Calculated properties

Formula, Space group, System, Theory, Remark, Result
Si dangling bond (back-bonded to two Ge and one O) near the HfO₂/SiO₂/Si₀.₇₅Ge₀.₂₅(001) interface with Si₀.₇₅Ge₀.₂₅ strained to Si, -, "0.4 Å into the Si0.75Ge0.25 from interface 4, the lower (001) face of Si0.75Ge0.25 against SiO2, total charge 0, reaction: Si• + HF → Si-F + H", RPBE, "one path at one site in one model; the released atom ends up bonded, not free; an end point may not be fully relaxed; more than one step, with one saddle converged; not checked against measurements", "activation energy for the reverse reaction, Ea,r 2.21 eV"
bare Ge(100) in the p(2×2) buckled-dimer reconstruction, -, "surface Ge atom (bonded to 3 Ge, and to S of the adsorbate; 0.7 Å below the adsorbate-free surface's top heavy atom) beside reacted SF4 (split into F2S (on Ge) and 2 × F (on Ge)), surface concentration Γ = 0.78 nm⁻²", PBEsol ΔSCF on r2SCAN+rVV10 geometries, "its lab check passed, but had no case like this; a 3p hole stands in for the 3d one; other products may be lower", binding energy Eb of the germanium 3d5/2 level with respect to the vacuum level of the surface without adsorbates (calibrated to one measured line) 34.39 eV; Ge 3d5/2 binding energy shift relative to the substrate peak 0.56 eV
SiO₂/Si(110) interface, -, Si atom (bonded to 2 H at 1.48 to 1.50 Å and 2 Si at 2.33 to 2.34 Å; bonded to the added H; 0.1 Å into the Si from the interface) at interstitial H (charge -1; 1.3 Å into the amorphous SiO2 from the interface) in a stack, r2SCAN ΔSCF on HSE06 geometries, atoms' shifts narrowly missed their lab check; one small model of the interface; the frozen core made Si's shifts 12% too large in test molecules, Si 2p core-level shift relative to the mean binding energy inside defect-free Si -0.42 eV
cubic Y2O3, Ia-3, "Zr on Y's site next to a vacancy of O, charge 0, spin 1/2, on the Y site with 6 O at a mean 2.28 Å, about C1 symmetry", hybrid DFT (HSE06), -, N↑ − N↓ summed over all O atoms 0.32 electrons; N↑ − N↓ summed over all Y atoms 0.49 electrons; N↑ − N↓ summed over all Zr atoms 0.19 electrons